Computed values

crystal	space group	case	method	remark	result
Ag_Al at the Σ5 (310)[001] STGB of CsCl-type RhAl	-	one segregated atom for every 0.84 nm² of boundary	PBEsol	not checked against measurements	change in ideal work of separation per segregant atom, Rice-Wang thermodynamic model, segregant remaining at its as-fractured site (negative if embrittling) 0.11 eV
Al(C2H5)3* → Al(C2H5)2* + C2H5* over CoAl(110) terminated by Al and Co, C2H5 precoverage 4.4 nm⁻²	-	0.91 nm² surface supercell	harmonic transition-state theory on rev-vdW-DF2	this method missed its lab check on clean surfaces' barriers; the layer rearranges into a higher form than its reference, and a lower one may exist; getting through the layer probably has a higher barrier; may be too fast, as any rise to the separated fragments isn't counted	log10(s_r) at 300 °C, with s_r the reactive sticking coefficient without blocking by the layer -7.0
adsorbate-free (111) surface of CoSi2 with Si/Co/Si as its top three atomic layers	-	Cl atom (bonded to Mo, and to Si and Co of the surface) of intact adsorbed MoOCl4, θ = 0.91 nm⁻²	r2SCAN ΔSCF on r2SCAN+rVV10 geometries	its lab check passed, but had no case like this; partly dissociated, with a bond stretched by over 18%; at best metastable, as a reacted form is lower	Cl 2p3/2 core-level binding energy (CLBE, Fermi-level reference, aligned to one measured peak) 198.56 eV
bond scission step c-[CCHCHCHCH]* → c-[CCCHCHCH]* + H* on the Sc/Si termination of ScSi(010) (lattice constants c < a < b)	-	-	harmonic transition-state theory on optB88-vdW//rev-vdW-DF2	the same calculation in rev-vdW-DF2 missed its lab check on barriers	decadic logarithm of the forward rate coefficient in s⁻¹ at 200 °C 2.0; decadic logarithm of the forward rate coefficient in s⁻¹ at 300 °C 4.0; decadic logarithm of the forward rate coefficient in s⁻¹ at 400 °C 5.4; common logarithm of the rate constant of the back reaction in s⁻¹ per site, at 300 °C and unit coverages 3.7
bare WC(0001), ending in W	-	ordered monolayer of the thiol C10H5F17S (R-SH → RS* + ½ H2, R = 1H,1H,2H,2H-perfluorodecyl), coverage 2.73 molecules nm⁻², 1 per surface cell	rev-vdW-DF2	this kind of calculation missed its lab check; such changes were mostly too negative	work function change upon coating -1.34 eV
Si(OEt)4 adsorbed on W(110), with half a layer of O in threefold hollows (2×1)	-	coverage 0.88 per nm², intact	vdW-DF2	not checked against measurements	adsorption energy, defined as E(adsorbate/surface) − E(surface) − E(free adsorbate) -1.11 eV
amorphous In-Ga oxide (In:Ga = 1:1)	-	O atom (bonded to 1 In and 2 Ga; 3.80 Å from the defect) at an O vacancy holding one H (charge +1; as H on metal; the missing O was bonded to 1 In and 2 Ga; nearest metals Ga at 1.6 Å, In at 2.1 Å, Ga at 2.1 Å, In at 3.5 Å and Ga at 3.7 Å)	r2SCAN	not checked against measurements; a learned potential made the glass; without the cell's charged background, about 0.2 eV higher per unit of positive charge; with the core hole its sign may differ	initial-state O 1s core-level shift (CLS) from the mean O binding energy in the defect-free film 0.30 eV; O 1s BE shift (initial state only, same atom, defective minus pristine) 0.56 eV
clean Co(0001)	-	reaction W(CO)5* → W(CO)4* + CO* (further dissociation; following W(CO)6 → W(CO)5* + CO*; the grafted W is bonded to three Co of the surface), surface cell area 0.84 nm²	transition-state theory on rev-vdW-DF2//r2SCAN+rVV10	not checked against measurements; the saddle may be that of another motion	decadic logarithm of the kinetic constant in 1/s from the starting configuration of the reaction path at 100 °C 7.1; decadic logarithm of the kinetic constant in 1/s from the starting configuration of the reaction path at 200 °C 8.4; decadic logarithm of the kinetic constant in 1/s from the starting configuration of the reaction path at 300 °C 9.3; decadic logarithm of the kinetic constant in 1/s from the starting configuration of the reaction path at 400 °C 9.9
gaseous GaMe2I	-	name: iododimethylgallium	binary-encounter-Bethe (BEB) theory on Hartree-Fock orbitals with an ωB97M-V threshold	this method missed its lab check	total electron ionization (EI) cross-section maximum 14.1 Å²
one Si atom on free-standing graphene with a four-atom hole (one C and its three neighbours)	-	-	HSE06-D3(BJ) on r2SCAN+rVV10 geometries	barely checked against measurements	BE at the most stable site (vs. gas-phase atom, positive if bound) 4.48 eV; energy relative to an adatom on the pristine sheet, at its deepest site -3.95 eV
TaN	Fm-3m	cleavage on the (100) plane, cut between atomic planes 2.20 Å apart, with Ta and N outermost on both sides	r2SCAN	not checked against measurements; in r2SCAN the structure is unstable, or nearly so, even before it's strained; r2SCAN probably overstates the clean faces' magnetism; the slab has begun to turn into another phase	rigid W_sep (both faces together, unrelaxed) 3.74 J/m²; rigid separation energy per cut bond 1.13 eV
ZnO (zinc oxide)	-	pair made of Ag substituting for Zn and Sn substituting for Zn, charge +2, spin 1/2, about C1 symmetry, nucleus: Ag with 4 O at 2.03 to 2.51 Å, part of the defect and with the most spin	HSE06	-	spin density integrated over the atom's Voronoi cell 0.427 electrons; integrated s spin density inside the atomic PAW sphere -0.003 electrons; integrated p spin density inside the atomic PAW sphere 0.005 electrons; d contribution to the site's PAW-sphere spin magnetisation 0.405 electrons